Computed values

Compound	Space group	Case	Method	Surface energy [J/m^2]
Mg2AgAl	Cmcm	(111) surface	DFT (r2SCAN)	0.9
Sr3NiZn2	#62	(102) slab	r²SCAN+rVV10	0.6